Computed values

According to PET-OMat-S (machine-learned potential), CuNb in P2/m has a formation energy of 0.09 eV/atom.
According to MACE-MPA-0 (machine-learned potential), Rb4HIBr2 in P2/m has a formation energy of -1.37 eV/atom.